Task: estimate the r2SCAN result for AmO4Rb3 (space group No. 13).
Answer: hole effective mass mh* at 5° from the (001) normal 3.5 m_e, hole effective mass at 5° from the a axis 7.7 m_e and m*h,b 13 m_e

Task: estimate the r2SCAN result for F7Na3Pa (space group No. 8).
Answer: magnetization M 0.09 μB/atom

Q: What does r2SCAN give for IrNi2 (space group No. 12)?
A: The average atomic basin volume of nickel from Bader analysis is 10.2 Å³ and the average atomic basin volume of iridium from Bader analysis is 15.5 Å³.

Q: What does r2SCAN give for CaH6LiRh (space group No. 216)?
A: The calculated lowest direct bandgap is 3.60 eV.

Task: estimate the r2SCAN result for the 193Ir Mössbauer resonance in Ir5TaTi6 (space group No. 65).
Answer: average Mössbauer isomer shift (IS) referenced to iridium metal 1.37 mm/s

Q: What does r2SCAN give for Ni2RhSc4 (space group No. 166)?
A: The plasma frequency is 3.57 eV, the rms electron group velocity at EF is 4.20 ×10⁵ m/s, the figure of merit ρ0λ is 17.0 ×10⁻¹⁶ Ω m², the smallest intraband plasma frequency is 3.38 eV, the largest intraband plasma frequency is 3.67 eV and the resistivity–mean free path product along the best axis is 16.2 ×10⁻¹⁶ Ω m².

Task: estimate the r2SCAN result for NbTaVW (space group No. 216).
Answer: average volume per atom 16.6 Å³ per atom

Task: estimate the r²SCAN+rVV10 result for AsBr2Cd3I (space group No. 6).
Answer: n(I 5p) per atom summed over filled states 5.5, occupied I 5p band centre relative to the VBM -2.24 eV, n(Br 4p) per atom summed over filled states 5.7 and occupied Br 4p band centre relative to the VBM -2.97 eV

Q: What does r²SCAN + spin-orbit coupling give for Pb3S4Sb2Te2 (space group No. 166)?
A: The spin splitting of the valence band is 0.00 meV, the linear spin-splitting coefficient for holes is 0.00 eV Å, the spin-splitting energy ΔE (CB) is 0.00 meV and the conduction-band spin-splitting constant α is 0.00 eV Å.

Q: What does r2SCAN give for KTP-type FGaKO4P?
A: The m*_DOS (electrons) is 0.49 m_e, the Nc at 300 K is 8.6e+18 cm⁻³, the energy separation to the next conduction band is 0.84 eV, the hole mass is 24 m_e, the density-of-states mass md* for holes is 15 m_e and the effective density of states in the valence band at 300 K is 1.4e+21 cm⁻³.

Q: What does r²SCAN+rVV10 give for CeScTe4Tl2 (space group No. 10)?
A: The me* is 1.00 m_e.

Q: What does r²SCAN+U give for AgFeMo2O8 (space group C2/c)?
A: The Mo quadrupolar coupling constant CQ (absolute value) is 2.42 MHz and the highest zero-field quadrupole resonance frequency of the Mo nuclei is 0.712 MHz.

Task: estimate the r2SCAN result for Ac3O6Y (space group No. 148).
Answer: ⟨q_Bader⟩(Y) 2.21 e, ⟨q_Bader⟩(Ac) 2.22 e and ⟨q_Bader⟩(O) -1.48 e

Q: What does r²SCAN+rVV10 give for Ga2MgTe4 (space group No. 166)?
A: The m* of holes parallel to the (001) plane is 1.0 m_e and the effective mass of holes in the c direction is 39 m_e.

Q: What does r2SCAN give for BaF12K2Zn3 (space group No. 166)?
A: The ΔHf is -2.70 eV per atom.

Task: estimate the r²SCAN+rVV10 result for K3Y3ZrSe8 (space group R-3m).
Answer: n(K 3p) per atom summed over filled states 6.0, occupied K 3p band centre relative to the VBM -13.24 eV, n(Y 4d) per atom summed over filled states 1.8, n(Zr 4d) per atom summed over filled states 2.5, n(Se 4p) per atom summed over filled states 4.8 and occupied Se 4p band centre relative to the VBM -1.73 eV

Q: What does r2SCAN give for Cu2F9LiRb3 (space group No. 164)?
A: The energy offset ΔE to the next same-spin valence band is 0.90 eV.

Task: estimate the r2SCAN result for AuLa4LiO8 (space group No. 65).
Answer: principal EFG component Vzz at the Li site 0.34 ×10²¹ V/m², ηQ(Li) 0.00, Li quadrupolar coupling constant CQ (absolute value) 0.325 MHz and highest zero-field quadrupole resonance frequency of the Li nuclei 0.163 MHz

Q: What does r²SCAN+rVV10 give for Y5Sb4Te (space group Immm)?
A: The VLT (10 nm film) is 36 %, the width of the hyperbolic frequency range is 0.00 eV and the average interband ε₂ between 800 and 2500 nm is 3.1.

Task: estimate the r2SCAN result for CuLiO4Sn (space group No. 12).
Answer: calculated lowest direct bandgap 1.07 eV and calculated SOC-corrected band gap 0.89 eV

Task: estimate the r2SCAN result for AgVAsO6 (space group C2/c).
Answer: principal EFG component Vzz at the Ag site -9.51 ×10²¹ V/m², ηQ(Ag) 0.20, principal EFG component Vzz at the V site -6.26 ×10²¹ V/m², ηQ(V) 0.75, V quadrupolar coupling constant CQ (absolute value) 7.87 MHz and highest zero-field quadrupole resonance frequency of the V nuclei 1.58 MHz

Task: estimate the r²SCAN+U result for Fr2MnF6 (space group Fm-3m).
Answer: mean Mn spin magnetic moment including the spin polarization it induces 3 μB

Task: estimate the r²SCAN+rVV10 result for Ga2Po4Ra (space group No. 97).
Answer: electron effective mass in the ab plane 0.21 m_e and electron effective mass along [001] 0.23 m_e

Q: What does r2SCAN give for C4NO3Ti8 (space group No. 166)?
A: The ⟨q_Bader⟩(Ti) is 1.77 e, the ⟨q_Bader⟩(C) is -2.00 e, the ⟨q_Bader⟩(O) is -1.45 e and the ⟨q_Bader⟩(N) is -1.81 e.